First-principles data

Zn2Mg2TeS3 (#8) / r2SCAN meta-GGA / mean Mg-site bond distance (CN = 4) 2.525 angstrom
Mg2Cu4SiGeS8 (#6) / HSE06 hybrid DFT / mean Mg-site bond distance (CN = 4) 2.464 angstrom
ZnMg3SeTe3 (#6) / r2SCAN meta-GGA / mean Mg-site bond distance (CN = 4) 2.734 angstrom
Cu2MgSnSSe3 (Cm) / r2SCAN meta-GGA / mean Mg-site bond distance (CN = 4) 2.552 angstrom
Mg2Si2PSb3 (C2) / HSE06 hybrid DFT / mean Mg-site bond distance (CN = 4) 2.754 angstrom
Mg3BeTe3S (#8) / r2SCAN meta-GGA / mean Mg-site bond distance (CN = 4) 2.712 angstrom
Mg4Se3Te (Cm) / r2SCAN meta-GGA / mean Mg-site bond distance (CN = 4) 2.634 angstrom
MgZn4Te2Se3 (Cm) / r2SCAN meta-GGA / mean Mg-site bond distance (CN = 4) 2.622 angstrom
Mg2Ge2P3Sb (#5) / r2SCAN meta-GGA / mean Mg-site bond distance (CN = 4) 2.613 angstrom
Zn3Mg2O5 (#8) / HSE06 hybrid DFT / mean Mg-site bond distance (CN = 4) 1.967 angstrom
Zn2MgSTeSe (#5) / r2SCAN meta-GGA / mean Mg-site bond distance (CN = 4) 2.559 angstrom